Computed values

Compound, System, Method, Smallest C-Ir spacing around the C solute [Å], Bader charge of solute C [e], Voronoi volume of the C solute [Å3]
C at the Σ9 (221)[1-10] symmetric tilt grain boundary in fcc Ir, "most stable site, one solute atom per 0.89 nm²", DFT-r2SCAN, 2.01, -0.55, 10.9